{"compound": "PdSe2", "space_group": "C2/c", "system": "Se 3d core level, reference: 2H-NbSe2, in space group 194", "method": "DFT-r2SCAN", "binding energy from the valence band top [eV]": 54.08, "binding energy shift [eV]": 0.98, "initial state part of the shift [eV]": 1.07, "screening part of the shift [eV]": -0.09}
{"compound": "wurtzite indium phosphide", "space_group": "P63mc", "system": "hole carriers", "method": "r2SCAN + spin-orbit coupling", "Seebeck coefficient at 300 K (doping 1e+18 per cm³) [μV/K]": 488, "Seebeck coefficient at 300 K (doping 1e+19 per cm³) [μV/K]": 297, "Seebeck coefficient at 300 K (doping 1e+20 per cm³) [μV/K]": 134, "Seebeck coefficient at 300 K (doping 1e+21 per cm³) [μV/K]": 44}
{"compound": "tetragonal gallium molybdenum oxide GaMoO4", "space_group": "I41md", "system": "for T = 300 K", "method": "r2SCAN+U", "median free path (heat carriers) [nm]": 40, "median speed (heat carriers) [km/s]": 3.7, "median lifetime (heat carriers) [ps]": 9.3}
{"compound": "orthorhombic CaCuAsO4", "space_group": "Imma", "method": "r2SCAN + spin-orbit coupling", "undoped carriers of each sign (900 K) [per cm³]": 1.9e+15}
{"compound": "trigonal Cd3PCl3", "space_group": "P-3m1", "system": "for T = 300 K", "method": "r2SCAN+rVV10", "cubic forces at classical thermal displacements percent of harmonic": 21, "four phonon percent of heat carrying phonons scattering": 30, "tunnelling percent of conductivity": 21}
{"compound": "orthorhombic manganese vanadium oxide MnV2O5", "space_group": "Cmcm", "method": "r2SCAN+U", "mean on site force constant (Mn) [N/m]": 181, "mean on site force constant (V) [N/m]": 381, "mean on site force constant (O) [N/m]": 206}
{"compound": "trigonal sulfur (S)", "space_group": "P3221", "experiment": "S (Fddd): refractive index 2.038 (native sulphur); S (α, orthorhombic, Fddd): refractive index 2.0377 (at 589 nm, orthorhombic)", "method": "DFT-r2SCAN", "refractive indices for light polarised (across c)": 2.006, "refractive indices for light polarised (along c)": 2.901}
{"compound": "perovskite BaZrS3", "space_group": "Pnma", "system": "electrons", "method": "HSE06 + spin-orbit coupling", "highest power factor over relaxation time (300 K) [×10¹⁰ W/(m K² s)]": 20, "highest power factor over relaxation time (600 K) [×10¹⁰ W/(m K² s)]": 50, "highest power factor over relaxation time (900 K) [×10¹⁰ W/(m K² s)]": 78}